Calculations on a carbon-on-oxygen substitution paired with a tantalum-on-hafnium substitution (C_O–Ta_Hf) in ordered Hf₀.₅Zr₀.₅O₂ (Pc) (polar orthorhombic phase, Hf and Zr in alternate (001) planes, charge -3, at a 4-fold site of O, C1 symmetry) with r²SCAN yield a bond length r(C–Ta) in the defect centre of 1.981 Å and a net integrated spin magnetization of 0 Bohr magnetons.